DFT results

compound; symmetry; theory; isotropic shear modulus μ (Hill approximation) [GPa]; VRH-averaged elastic modulus E [GPa]; ν_VRH; polycrystalline longitudinal sound velocity [km/s]; transverse sound velocity v_t of the polycrystalline aggregate [km/s]; Debye temperature (elastic) [K]
Nb3W; Immm; PET-OMat-S (machine-learned potential); 29.61; 84.54; 0.427; 4.636; 1.651; 214.4